r2SCAN+rVV10 run on monoclinic BaTi₂O₅(101̄)/cubic Ge(110) stack finished: work of separation = 0.969 J/m², shortest distance across = 1.87 Å, interface dipole = -0.388 eV
r2SCAN+rVV10 run on Fm-3m TiN(100) on P63/mmc GaS(0001) finished: shortest distance across = 2.79 Å, interface dipole = -1.09 eV
r2SCAN+rVV10 run on cubic SrN₂O₆(100)/tetragonal XeIF₇(001) stack finished: work of separation = 0.160 J/m², shortest distance across = 2.68 Å, interface dipole = 0.828 eV
r2SCAN+rVV10 with HSE06 band edges run on Fm-3m Pt(111) on P63mc AlN(11-20) (remark: this method failed a lab check: a barrier's change between two metals on one substrate) finished: electron barrier = 3.42 eV, hole barrier = 2.23 eV; vs measured: Pt on AlN: Schottky barrier for electrons = 0.9 eV (film, 293 K, apparent barrier, ideality factor 5.5, Si-doped n-type, 2 nm GaN cap, forward I-V)
r2SCAN+rVV10 run on 1L ZrSe₃ supported on Cr(110) (remark: the sheet didn't stay whole) finished: unrelaxed work of separation = 4.37 J/m², spacing = 2.01 Å, work function of the contact = 4.94 eV, change of vacuum level on adding the sheet = 0.525 eV
r2SCAN+rVV10 with HSE06 band edges run on hexagonal BeO(101̄0) on tetragonal BaTiO₃(210) finished: valence offset (film less substrate) = -1.46 eV, conduction offset (film less substrate) = 4.85 eV
r2SCAN+rVV10 run on Pn-3m Cu2O(111) on R-3m MgAl2Se4(0001) finished: work of separation = 0.593 J/m², shortest distance across = 1.84 Å, interface dipole = 0.848 eV
r²SCAN run on I solute in Pt at 650 K finished: segregation energy at the deepest site = -1.50 eV, volume added per dissolved atom = 8.12 Å³
HSE06 with r2SCAN's spin-orbit shift run on SnSe₂/MoSTe van der Waals heterostructure (remark: unreliable, as it has next to no gap) finished: calculated lower sheet's gap = 1.49 eV, calculated upper sheet's gap = 1.45 eV
r2SCAN+rVV10 with HSE06 band edges run on cubic Fe(110)/cubic K₂SiF₆(110) interface (remark: this method failed a lab check: a barrier's change between two metals on one substrate) finished: electron barrier = 3.61 eV, hole barrier = 6.60 eV
r2SCAN+rVV10 run on fcc Au(110)/triclinic Fe₃Al₂Si₃(001) stack (remark: this method failed a lab check: work of separation) finished: work of separation = 3.29 J/m²
dielectric-dependent PBE0 run on a-Si₀.₈Al₀.₂O₁.₉/GaN (remark: a learned potential made the glass) finished: calculated insulator gap = 8.98 eV
r²SCAN run on a-HfO₂ with a LaNi overlayer (remark: a learned potential made the glass; this method failed a lab check: effective work function on HfO₂) finished: effective work function = 3.25 eV
r2SCAN+rVV10 run on Cmc21 SrBi2Ta2O9(110) on P63/mmc MoS2(0001) finished: work of separation = 0.326 J/m², shortest distance across = 2.79 Å, interface dipole = 0.160 eV
r2SCAN+rVV10 run on fluorite-type NiSi₂(110)/tetragonal Ba₂HfS₄(001) stack finished: shortest distance across = 2.37 Å, interface dipole = 1.62 eV
r2SCAN+rVV10 with HSE06 band edges run on Pm-3m ScAl3(100) on C2/c Y2SiO5(10-1) (remark: this method failed a lab check: a barrier's change between two metals on one substrate) finished: electron barrier = 1.24 eV, hole barrier = 5.32 eV
HSE06 with r2SCAN's spin-orbit shift run on PtTeSe/WSi₂N₄ van der Waals heterostructure finished: calculated lower sheet's gap = 2.73 eV, calculated upper sheet's gap = 1.13 eV
r²SCAN run on Pb solute in Al at 550 K finished: free energy of segregation to grain boundaries = -0.947 eV, segregation energy at the deepest site = -1.32 eV, volume added per dissolved atom = 16.9 Å³
r2SCAN+rVV10 run on fcc Pt(111)/hexagonal TlInS₂(0001) stack (remark: this method failed a lab check: work of separation) finished: work of separation = 1.14 J/m²
r2SCAN+rVV10 with HSE06 band edges run on tetragonal TaO₂(110)/cubic PbTiO₃(100) interface (remark: this method failed a lab check: a barrier's change between two metals on one substrate) finished: electron barrier = 0.0699 eV, hole barrier = 2.64 eV
r2SCAN+rVV10 run on tetragonal LaOF(001)/pyrite-type RuSe₂(100) stack finished: work of separation = 1.23 J/m², shortest distance across = 2.18 Å, interface dipole = -0.400 eV
r2SCAN+rVV10 run on tetragonal W₅Si₃(110)/rhombohedral Al₂O₃(011̄2) stack, lattice match 2 (remark: this method failed a lab check: work of separation) finished: work of separation = 1.78 J/m²
r2SCAN+rVV10 with HSE06 band edges run on fergusonite GdNbO₄(221̄) on cubic Si(111) (remark: 4f levels left out) finished: valence offset (film less substrate) = -4.36 eV, conduction offset (film less substrate) = -0.288 eV
r2SCAN+rVV10 with HSE06 band edges run on cubic ZrO₂(110) on zinc-blende AlSb(110) finished: valence offset (film less substrate) = -4.06 eV, conduction offset (film less substrate) = -0.614 eV